formula	symmetry	case	functional	remark	magnetic moment [μB per atom]	experiment
B6CrMg2	P6/mmm, hexagonal	-	DFT-PBE	-	0.16	-
RbIn2CoF10	Pmma	-	DFT (r2SCAN)	-	0.00	-
ordered FeHf0.5Ti0.5O3	R3, rhombohedral	pressure: 4.5 GPa	DFT (LDA)	-	0.00	-
Ge2LaMn2	I4/mmm, tetragonal	-	WC	-	0.83	saturation moment per atom = 0.62 μB (single crystal, 0 K, magnetization)
α-chromia	-	-	LAK	-	0.00	-
Cu3MnFe2O6	P-1	-	PBE+U	-	0.00	-
FeLi2Ni3O8	R-3m, rhombohedral	(0001) in-plane biaxial strain of +2.25%, no out-of-plane cell relaxation	DFT (LDA)	-	0.01	-
Mn2Si2Sm	I4/mmm, tetragonal	-	DFT-PBEsol	-	1.79	-
CrN3NbTi	P3m1, trigonal	-	optB88-vdW	-	0.38	-
cubic perovskite lanthanum chromite	-	-	DFT-PBE	not the ground state	0.60	-
O8TiV2W	Pm, monoclinic	-	PW91	-	0.28	-
Fe3Co3AsP2	Pm	-	DFT (LDA)	-	0.69	-
O12V5	C2, monoclinic	-	DFT-PBE	-	0.06	-
ordered FeSe0.5Te0.5	P-6m2, hexagonal	-	DFT-PBEsol	doubtful	0.83	-
AgNiO4V	Pnma, orthorhombic	-	DFT (r2SCAN)	-	0.00	-
PbRuO3	Pm-3m	at 5 GPa	RPBE	-	0.33	-